SrCa5O6 in C2/m, Ca vacancy, site 4g at 0 0.33 0 / r2SCAN with HSE06 band edges / zero-phonon transition energy for electron capture by the q = -1 defect: 3.80 eV / reorganisation energy λ for electron capture by a centre of charge -1: 0.86 eV / average phonon energy for electron capture in charge state -1: 49 meV / lower bound on the HR factor for electron capture at charge -1: 17.6 / classical electron capture barrier ΔEb (initial charge -1): 2.53 eV / photoluminescence peak energy for radiative recombination of a conduction-band electron with the defect in charge state -1: 2.94 eV